crystal	theory	remark	lg(k_upper / s⁻¹) at 300 °C, 100 Pa of N2
the gas-phase reaction Al(CH3CH(CH2)CH3)2Cl → Al(CH3CH(CH2)CH3)(CH3CHCH2)Cl + CH3	a collision-limit estimate on PBE0-D3(BJ) with Lindemann falloff	not checked against measurements	-9.0
gas-phase reaction SiF3N(CH3)2 → SiF3N(CH2)(CH3) + H	a collision-limit estimate on ωB97M-V//PBE0-D3(BJ) with Lindemann falloff	not checked against measurements	-18.1
gas-phase reaction Al(CH2CHCH2)(N(CH3)2)2 → Al(N(CH3)2)2 + CH2CHCH2	a collision-limit estimate on r2SCAN-D4//PBE0-D3(BJ) with Lindemann falloff	not checked against measurements	-3.7
gas-phase reaction CH3C(O)CHCCH2 → CH2CCHCO + CH3	a collision-limit estimate on ωB97M-V//PBE0-D3(BJ) with Lindemann falloff	not checked against measurements	-14.1